Calculated properties

Task: estimate the r2SCAN meta-GGA result for Zr₆CrSn₂ in No. 189.
Answer: electron occupation of the 4d subshell per zirconium atom 3.1, Zr 4d-band center vs. EF (occupied states) -1.49 eV, electron occupation of the 3d subshell per chromium atom 5.0, Cr 3d-band center vs. EF (occupied states) -2.08 eV, electron occupation of the 5s subshell per tin atom 1.3 and Sn 5s-band center vs. EF (occupied states) -7.85 eV

Task: estimate the r2SCAN meta-GGA result for YbPtAs in P63/mmc.
Answer: electron occupation of the 5d subshell per ytterbium atom 1.8, electron occupation of the 4f subshell per ytterbium atom 13.6, Yb 4f-band center vs. EF (occupied states) -0.73 eV, electron occupation of the 5d subshell per platinum atom 9.0, Pt 5d-band center vs. EF (occupied states) -3.47 eV and electron occupation of the 4s subshell per arsenic atom 1.4

Q: What does r2SCAN meta-GGA give for MoPt₂ in No. 71?
A: The electron occupation of the 4d subshell per molybdenum atom is 5.2, the Mo 4d-band center vs. EF (occupied states) is -3.15 eV, the electron occupation of the 5d subshell per platinum atom is 8.8 and the Pt 5d-band center vs. EF (occupied states) is -4.11 eV.

Task: estimate the r2SCAN+rVV10 result for Cs₃MoSe₃ in No. 12.
Answer: electron occupation of the 5p subshell per cesium atom 6.0, occupied Cs 5p band center relative to the valence band maximum -8.99 eV, electron occupation of the 4d subshell per molybdenum atom 5.0, occupied Mo 4d band center relative to the valence band maximum -2.38 eV, electron occupation of the 4p subshell per selenium atom 5.0 and occupied Se 4p band center relative to the valence band maximum -2.18 eV

Q: What does r2SCAN+U give for Ag3Ni(PO4)2 in C2/m?
A: The electron occupation of the 2p subshell per oxygen atom is 5.1 and the O 2p-band center vs. EF (occupied states) is -3.85 eV.

Task: estimate the r2SCAN meta-GGA result for Ti₄C₂As in No. 63.
Answer: electron occupation of the 3d subshell per titanium atom 2.9, Ti 3d-band center vs. EF (occupied states) -2.49 eV, electron occupation of the 2p subshell per carbon atom 3.4, C 2p-band center vs. EF (occupied states) -3.40 eV, electron occupation of the 4s subshell per arsenic atom 1.5 and As 4s-band center vs. EF (occupied states) -12.06 eV

Task: estimate the r2SCAN meta-GGA result for Zn₃Ga₂Sn in No. 12.
Answer: electron occupation of the 5s subshell per tin atom 1.5, Sn 5s-band center vs. EF (occupied states) -6.67 eV, electron occupation of the 5p subshell per tin atom 2.2 and Sn 5p-band center vs. EF (occupied states) -3.46 eV

Task: estimate the r2SCAN meta-GGA result for U₅Ge₄ in No. 193.
Answer: electron occupation of the 4p subshell per germanium atom 2.6 and Ge 4p-band center vs. EF (occupied states) -2.06 eV

Q: What does r2SCAN+rVV10 give for K₂Na₂HgAs₂ in No. 166?
A: The electron occupation of the 3p subshell per potassium atom is 6.0, the occupied K 3p band center relative to the valence band maximum is -14.32 eV, the electron occupation of the 5d subshell per mercury atom is 9.9, the occupied Hg 5d band center relative to the valence band maximum is -7.04 eV, the electron occupation of the 4s subshell per arsenic atom is 1.8 and the occupied As 4s band center relative to the valence band maximum is -9.54 eV.

Q: What does r2SCAN meta-GGA give for BaMgF₆ in No. 12?
A: The electron occupation of the 5p subshell per barium atom is 6.0, the occupied Ba 5p band center relative to the valence band maximum is -8.06 eV, the electron occupation of the 2p subshell per fluorine atom is 5.6 and the occupied F 2p band center relative to the valence band maximum is -1.44 eV.

Task: estimate the r2SCAN meta-GGA result for EuHfF7 in P21.
Answer: electron occupation of the 2p subshell per fluorine atom 5.5 and occupied F 2p band center relative to the valence band maximum -2.65 eV

Task: estimate the r2SCAN+U+rVV10 result for C₄H₁₂CoO₉ in No. 9.
Answer: electron occupation of the 2p subshell per oxygen atom 4.9 and occupied O 2p band center relative to the valence band maximum -4.04 eV

Task: estimate the r2SCAN+rVV10 result for C₆H₂₁BN₃P in No. 9.
Answer: electron occupation of the 2p subshell per carbon atom 3.2, occupied C 2p band center relative to the valence band maximum -5.30 eV, electron occupation of the 1s subshell per hydrogen atom 0.7, occupied H 1s band center relative to the valence band maximum -4.86 eV, electron occupation of the 2p subshell per boron atom 2.8 and occupied B 2p band center relative to the valence band maximum -2.21 eV

Q: What does r2SCAN meta-GGA give for La₂Ni₄PdP₃ in No. 115?
A: The electron occupation of the 5d subshell per lanthanum atom is 2.3, the electron occupation of the 4f subshell per lanthanum atom is 0.2, the La 4f-band center vs. EF (occupied states) is -2.12 eV, the electron occupation of the 3d subshell per nickel atom is 8.9, the Ni 3d-band center vs. EF (occupied states) is -1.96 eV and the electron occupation of the 4d subshell per palladium atom is 9.3.

Q: What does r2SCAN meta-GGA give for FePdCu in No. 12?
A: The electron occupation of the 3d subshell per iron atom is 6.6, the Fe 3d-band center vs. EF (occupied states) is -3.34 eV, the electron occupation of the 4d subshell per palladium atom is 9.4, the Pd 4d-band center vs. EF (occupied states) is -3.40 eV, the electron occupation of the 3d subshell per copper atom is 9.7 and the Cu 3d-band center vs. EF (occupied states) is -3.02 eV.

Task: estimate the r2SCAN+U result for A-site-ordered perovskite BaLaCo₂O₆.
Answer: electron occupation of the 3d subshell per cobalt atom 6.8, Co 3d-band center vs. EF (occupied states) -5.20 eV, electron occupation of the 2p subshell per oxygen atom 5.0 and O 2p-band center vs. EF (occupied states) -2.62 eV